{"compound": "In3Pd2NiCa6", "space_group": "Cmmm", "method": "LDA", "remark": "doubtful: it includes the strain energy of another functional's geometry", "energy relative to the composition-weighted average of Ca2PdIn and Ca2NiIn in their P4/mmm forms [meV/atom]": 2.364}